First-principles data

compound, case, theory, remark, quadrupole coupling C_Q of ⁷¹Ga [MHz], field-gradient asymmetry η
a-InGaZnO4 model prepared by cooling at 3 K/ps, "Ga atom (with a share of the trapped electrons; neighbours O at 1.94, 1.94 and 1.96 Å; nearest metal Zn at 2.44 Å; 1.39 Å from the defect) at an O vacancy (charge 0; the missing O was bonded to 1 Ga and 2 Zn; nearest metals Ga at 1.4 Å, Zn at 1.8 Å, Zn at 1.9 Å, Ga at 2.9 Å and Ga at 3.0 Å)", HSE06 on r²SCAN geometries, such values missed their lab check; a learned potential made the glass, -24.2, 0.71